Calculations on NpMnRbBr6 in #163 with r²SCAN+U+rVV10 yield a computed band gap of 1.92 eV. Calculations on Co4YGe6 in #121 with r²SCAN yield a unscreened plasma energy of free electrons of 2.75 eV, a least unscreened plasma energy over polarisations of 1.68 eV, a lowest plasmon of 18.33 eV, a sunlight absorbed by an opaque piece of 52 %, a daylight through a 10 nm film of 18 % and a width of hyperbolic range of 0.00 eV.